Simulation summary

| Compound | Space group | System | Functional | Result | measured |
|---|---|---|---|---|---|
| AgAlSSe | Cc, no. 9 | ε_biax = +1.5% in the (010) plane | GGA-PBE | lattice constant a 8.441 Å; lattice constant b 8.217 Å; lattice constant c 6.853 Å; density 4.301 g/cm³; mean distance to the nearest neighbour 2.395 Å; shortest distance from Ag to its first shell of neighbours 2.570 Å | - |
| 4H-silicon carbide | - | external pressure of 7.5 GPa | GGA-PBEsol | lattice constant a 3.044 Å; lattice constant c 9.962 Å; density 3.331 g/cm³; mean distance to the nearest neighbour 1.864 Å; shortest distance from Si to its first shell of neighbours 1.862 Å; longest distance from Si to its first shell of neighbours 1.873 Å | SiC (4-layer polytype, P63mc) at ambient pressure: density 3.2 g/cm³ (ceramic, sintered, mixed 4H/6H, powder with 1.69 wt% O); SiC (4H, P63mc) at ambient pressure: a = 3.08 Å (may contain about 1 at% Al, X-ray diffraction) |